Simulation summary

formula	space group	method	density of states within about 0.2 eV of the Fermi level [states/eV per atom]
Sc3ZnN	Cmcm	HISS	0.560